First-principles data

formula, system, functional, remark, relative energy of OH beside two trapped electrons with respect to the hydride (q = -1) [eV]
a-In-Si-O (In:Si = 14:1) containing an H_i defect, avg. over sites, DFT-r2SCAN, "a learned potential made the glass; not checked against measurements; some of its traps are shallow in r2SCAN, and may ionise in a larger cell", -0.38